Calculated properties

| Formula | System | Theory | Remark | Infrared intensity (per cell, field normal to the surface) [km/mol] |
|---|---|---|---|---|
| α-cristobalite SiO2(101) surface with 4.9 single silanol groups per nm² | band of the skeletal bend at CH bonded to two C and Ru (mixed with the antisymmetric Ru-C stretch of CH bonded to two C and Ru; the lower in wavenumber of 2 such; 2 modes per cell) at the reacting site before the step O-Ru(C5H5)* + H2O → O-Ru(OH)* + CpH (earlier: RuCp2 binds at O-H and loses Cp as CpH), A_cell = 1.6 nm² | r2SCAN+rVV10 | not checked against measurements | 1.5 |